With r²SCAN ΔSCF, we obtain for a metal with a share of the trapped electrons at interstitial H (charge -1; with two electrons trapped on metals) in amorphous In-Ga-Zn oxide (In:Ga:Zn = 4:2:3) (remark: not checked against measurements; a learned potential made the glass; without the cell's charged background, about 0.2 eV higher per unit of positive charge; most sites may ionize in a larger cell; some sites include a lasting rearrangement of the glass; most sites are probably less stable than at charge +1) an average In 3d chemical shift at 28 indium sites from the mean indium binding energy in the defect-free film of -0.48 eV, an In 3d BE shift vs. the defect-free film's In mean (lowest of 28 In sites) of -0.98 eV, an In 3d core-level binding energy shift relative to the In average in the defect-free film (maximum over 28 sites where the atom is In) of 0.09 eV, a mean In 3d binding energy of the 8 sites bound to 3 O minus that of all In atoms in the defect-free film of -0.45 eV, a mean In 3d binding energy of the 15 sites bound to 4 O minus that of all In atoms in the defect-free film of -0.49 eV and a mean In 3d binding energy of the 5 sites bound to 5 O minus that of all In atoms in the defect-free film of -0.47 eV.
With HSE06 ΔSCF on r²SCAN geometries, we obtain for an In atom (with a share of the trapped electrons; neighbours O at 2.08, 2.18, 2.21 and 2.27 Å; nearest metal Zn at 3.02 Å; 1.75 Å from the defect) at an O vacancy (charge 0; the missing O was bonded to 3 In; nearest metals In at 1.7 Å, In at 1.8 Å, In at 2.1 Å, Zn at 3.1 Å and In at 3.2 Å) in amorphous InGaZnO$_4$ (remark: not checked against measurements; a learned potential made the glass) an In 3d XPS binding energy shift vs. the mean over In atoms in the defect-free film of -0.47 eV.
Calculations on an In atom (neighbours O at 2.13, 2.16, 2.20, 2.26 and 2.57 Å; H at 1.79 Å; nearest metal Ga at 3.01 Å; 1.79 Å from the defect) at interstitial H (charge -1; as H on metal; nearest metals In at 1.8 Å, Ga at 1.8 Å, In at 3.1 Å, Ga at 3.1 Å and In at 3.4 Å) in a-InGaZnO (In:Ga:Zn = 3:1:1) with LAK ΔSCF on r²SCAN geometries (remark: not checked against measurements; a learned potential made the glass; usually not the lowest form at this charge; without the cell's charged background, about 0.2 eV higher per unit of positive charge) yield an In 3d XPS binding energy shift vs. the mean over In atoms in the defect-free film of -0.26 eV.
Calculations on an In atom (with a share of the trapped electrons; neighbours O at 2.09, 2.12 and 2.28 Å; nearest metal Zn at 2.53 Å; 2.9 Å from the defect) at interstitial H (charge -1; as a hydroxyl; nearest metals Zn at 2.6 Å, Zn at 2.6 Å, Ga at 2.6 Å, Ga at 2.6 Å and In at 2.9 Å) in a-InGaZnO (In:Ga:Zn = 1:1:2) with HSE06 ΔSCF on r²SCAN geometries (remark: not checked against measurements; a learned potential made the glass; metals trap two of the electrons, and in HSE06 such forms are almost never as stable as charge +1; includes a lasting rearrangement of the glass; without the cell's charged background, about 0.2 eV higher per unit of positive charge) yield an In 3d XPS binding energy shift vs. the mean over In atoms in the defect-free film of -0.25 eV.
Calculations on $\mathrm{As_{Ga}}$ in CuAu-I ordered In$_{0.5}$Ga$_{0.5}$As in P-4m2, No. 115 (In and Ga in alternate (001) planes (the real alloy is mostly random), charge +2, atom: In with 4 As at 2.61 to 2.68 Å, 4.2 Å from the defect) with r²SCAN ΔSCF (remark: such values missed their lab check, which had only other elements; one k-point can split like atoms by about 0.3 eV) yield an In 3d BE shift vs. pristine crystal of 0.47 eV, an In 3d initial-state CLS vs. defect-free bulk of 0.48 eV and a screening contribution to the In 3d binding-energy shift with respect to the pristine crystal of -0.01 eV.
Calculations on an In atom (bonded to 5 O at 1.98 to 2.24 Å; 0.2 Å into the amorphous SiO2 from the interface) in a stack of amorphous SiO2 on amorphous InGaZnO4 with HSE06 ΔSCF (remark: atoms' shifts narrowly missed their lab check; one small model of the interface; includes this model's interface dipole) yield an In 3d binding energy shift relative to the average inside the amorphous InGaZnO$_4$ of 0.32 eV.
Calculations on an In atom (bonded to 5 O at 2.09 to 2.19 Å; 2.6 Å from the defect's centre; 2.4 Å into the amorphous In2O3 from the interface) at an O vacancy with added 2 H (charge +4; 2.1 Å into the amorphous In2O3 from the interface) in a stack of bilayer of a-HfO$_2$ on top of a-In$_2$O$_3$ with HSE06 ΔSCF (remark: atoms' shifts narrowly missed their lab check; one small model of the interface; the passivant doesn't stay bonded at the defect) yield an In 3d chemical shift relative to the same atom in the absence of the defect of 0.85 eV.
Calculations on an In atom (neighbours O at 2.09, 2.15, 2.17 and 2.24 Å; H at 1.90 Å; nearest metal In at 3.21 Å; 1.9 Å from the defect) at an O vacancy holding one H (charge -1; as H on metal; the missing O was bonded to 4 In; nearest metals In at 2.1 Å, In at 2.3 Å, In at 2.3 Å, In at 2.6 Å and Ga at 3.1 Å) in amorphous In-Ga mixed oxide with a molar In-to-Ga ratio of 1:1 with LAK ΔSCF on r²SCAN geometries (remark: not checked against measurements; a learned potential made the glass; it may ionize in a larger cell; metals trap two of the electrons, and in HSE06 such forms are almost never as stable as charge +1; without the cell's charged background, about 0.2 eV higher per unit of positive charge) yield an In 3d XPS binding energy shift vs. the mean over In atoms in the defect-free film of -0.05 eV.
Calculations on an In atom (with a share of the trapped electrons; neighbours O at 2.16, 2.17, 2.18, 2.23 and 2.33 Å; nearest metal In at 3.15 Å; 2.03 Å from the defect) at an O vacancy (charge 0; the missing O was bonded to 3 In; nearest metals In at 1.9 Å, In at 2.0 Å, In at 2.3 Å, In at 3.5 Å and In at 3.8 Å) in a-InGaZnO (In:Ga:Zn = 10:1:1) with r²SCAN ΔSCF (remark: not checked against measurements; a learned potential made the glass; it may ionize in a larger cell) yield an In 3d XPS binding energy shift vs. the mean over In atoms in the defect-free film of -0.39 eV.
With HSE06 ΔSCF on r²SCAN geometries, we obtain for an In atom (neighbours O at 2.06, 2.06, 2.11 and 2.14 Å; nearest metal Zn at 3.19 Å; 2.31 Å from the defect) at an O vacancy (charge +2; the missing O was bonded to 2 In and 1 Ga; nearest metals In at 2.3 Å, In at 2.4 Å, Ga at 2.6 Å, Zn at 3.4 Å and Ga at 3.5 Å) in a-InGaZnO (In:Ga:Zn = 3:1:2) (remark: not checked against measurements; a learned potential made the glass; without the cell's charged background, about 0.2 eV higher per unit of positive charge) an In 3d XPS binding energy shift vs. the mean over In atoms in the defect-free film of 0.98 eV.
With HSE06 ΔSCF on r²SCAN geometries, we obtain for an In atom (with a share of the trapped electrons; neighbours O at 2.08, 2.10 and 2.20 Å; nearest metal Zn at 2.64 Å; 3.13 Å from the defect) at interstitial H (charge -1; as a hydroxyl; nearest metals Ga at 2.4 Å, Ga at 2.5 Å, In at 2.6 Å, Zn at 3.0 Å and In at 3.1 Å) in a-InGaZnO (In:Ga:Zn = 5:1:3) (remark: not checked against measurements; a learned potential made the glass; it may ionize in a larger cell; metals trap two of the electrons, and in HSE06 such forms are almost never as stable as charge +1; includes a lasting rearrangement of the glass; without the cell's charged background, about 0.2 eV higher per unit of positive charge) an In 3d XPS binding energy shift vs. the mean over In atoms in the defect-free film of -0.77 eV.
Calculations on an In atom (neighbours O at 2.16, 2.19, 2.20, 2.21 and 2.25 Å; H at 1.81 Å; nearest metal In at 3.24 Å; 1.81 Å from the defect) at interstitial H (charge -1; as H on metal; nearest metals In at 1.8 Å, In at 2.1 Å, In at 3.1 Å, In at 3.5 Å and In at 3.7 Å) in amorphous In-Ga mixed oxide with a molar In-to-Ga ratio of 3:1 with r²SCAN ΔSCF (remark: not checked against measurements; a learned potential made the glass; usually not the lowest form at this charge; without the cell's charged background, about 0.2 eV higher per unit of positive charge) yield an In 3d XPS binding energy shift vs. the mean over In atoms in the defect-free film of -0.56 eV.